First-principles data

hexagonal Ga₂TeSe [P-6m2, hexagonal] by r2SCAN+D3(BJ) → E_f -0.52 eV atom⁻¹